r2SCAN+U predicts that LiFeP3O9 [P1] (remark: the magnetic order is undecided) has a magnetic moment of 0.0 Bohr magnetons per atom.
HSE gives M'-YTaO4 [P2/c] a magnetic moment of 0.0 Bohr magnetons per atom.
r2SCAN+U predicts that NaFe2F6 [C2] (remark: the magnetic order is undecided) has a magnetic moment of 0.5 Bohr magnetons per atom.
r²SCAN predicts that half-Heusler LiMgSb [F-43m] has a magnetic moment of 0.0 Bohr magnetons per atom.
r2SCAN+U predicts that SrLaFe2O6 [C2/m] (remark: the magnetic order is undecided) has a magnetic moment of 0.4 Bohr magnetons per atom.
GGA-PBE predicts that Ce2Si3 [Cmcm] has a magnetic moment of 0.0 Bohr magnetons per atom.
GGA-PBE predicts that KFeH3 [P6_3/mmc] has a magnetic moment of 0.4 Bohr magnetons per atom.
r2SCAN+U+rVV10 gives Co(OH)3 [Cm] a magnetic moment of 0.0 Bohr magnetons per atom.
GGA-PBE gives LuAsO3 [R-3] a magnetic moment of 0.0 Bohr magnetons per atom.
r²SCAN gives BaRhSn [P4/nmm] a magnetic moment of 0.0 Bohr magnetons per atom.
GGA-PBE predicts that GdMgAu2 [Fm-3m] has a magnetic moment of 0.0 Bohr magnetons per atom.
PBE0 gives SrSm2Zr4F24 [P4/mmm] (remark: 4f moments left out) a magnetic moment of 0.0 Bohr magnetons per atom.